DFT results

When ZrAs2O6F2 (P-3m1) is calculated with HSE06+D3 (remark: doubtful: it relaxed to a cell whose proportions differ from the given one's by over 8%), the atomic volume is 15 Å³ per atom.